Simulation summary

* Ti3TeS5 [P3m1]: r2SCAN+rVV10, from the optical spectrum plasma frequency of the conduction electrons 1.71 eV
* palladium tin arsenide Pd5SnAs [P4/mmm, #123]: r2SCAN, from the optical spectrum plasma frequency of the conduction electrons 4.51 eV
* Sc3SiC [Pm-3m], wavelength: 365, thickness: 10: r2SCAN, from the optical spectrum plasma frequency of the conduction electrons 3.15 eV
* La2GeSi2 [Cmcm, #63]: r2SCAN, from the optical spectrum plasma frequency of the conduction electrons 2.92 eV
* mu-Nb6Fe7 [R-3m]: r2SCAN, from the optical spectrum plasma frequency of the conduction electrons 2.36 eV
* scandium titanium arsenide ScTiAs [P4/nmm, #129]: r2SCAN+rVV10, from the optical spectrum plasma frequency of the conduction electrons 2.28 eV
* TmLu2Fe9 [R-3m]: r2SCAN, from the optical spectrum plasma frequency of the conduction electrons 2.99 eV
* intermetallic Sr3Pd2Au3 [Cmcm, #63]: r2SCAN, from the optical spectrum plasma frequency of the conduction electrons 3.07 eV
* zirconium zinc nitride Zr3ZnN [Cmcm, #63]: r2SCAN+rVV10, from the optical spectrum plasma frequency of the conduction electrons 3.31 eV
* mercury bismuth antimonide Hg3Bi4Sb2 [P-1, #2]: r2SCAN+rVV10, from the optical spectrum plasma frequency of the conduction electrons 3.87 eV
* iridium selenide Ir3Se8 [R-3, #148]: r2SCAN, from the optical spectrum plasma frequency of the conduction electrons 2.30 eV
* Bi4AsSe7 [P-3m1, #164]: r2SCAN, from the optical spectrum plasma frequency of the conduction electrons 1.90 eV
* Ti4GeN3 [P6_3/mmc, #194], wavelength: 633, thickness: 10: PBEsol, from the optical spectrum plasma frequency of the conduction electrons 4.30 eV
* intermetallic Mg3Ag6Zn [P4mm, #99]: r2SCAN, from the optical spectrum plasma frequency of the conduction electrons 7.71 eV
* intermetallic La3RhSn [Pnma, #62], wavelength: 633, thickness: 10: r2SCAN, from the optical spectrum plasma frequency of the conduction electrons 1.92 eV
* ω-WB2: r2SCAN, from the optical spectrum plasma frequency of the conduction electrons 5.73 eV
* tantalum vanadium carbide TaVC [P2/m, #10]: r2SCAN+rVV10, from the optical spectrum plasma frequency of the conduction electrons 3.43 eV
* potassium samarium boride KSmB12 [Fm-3m, #225], wavelength: 633, thickness: 10: PBEsol, from the optical spectrum plasma frequency of the conduction electrons 2.22 eV
* La5Ge5Si2 [C2/m, #12]: r2SCAN, from the optical spectrum plasma frequency of the conduction electrons 2.73 eV
* intermetallic Sc3Cu [Pnma, #62]: r2SCAN, from the optical spectrum plasma frequency of the conduction electrons 1.28 eV
* half-Heusler MgAuSn, wavelength: 633, thickness: 10: PBEsol, from the optical spectrum plasma frequency of the conduction electrons 6.63 eV
* intermetallic FeSn4 [P4/mmm, #123]: r2SCAN, from the optical spectrum plasma frequency of the conduction electrons 4.38 eV
* intermetallic Hf5TaFe6 [Cmmm, #65]: r2SCAN, from the optical spectrum plasma frequency of the conduction electrons 3.86 eV
* intermetallic Pd2HfIn [Fm-3m, #225]: r2SCAN, from the optical spectrum plasma frequency of the conduction electrons 4.59 eV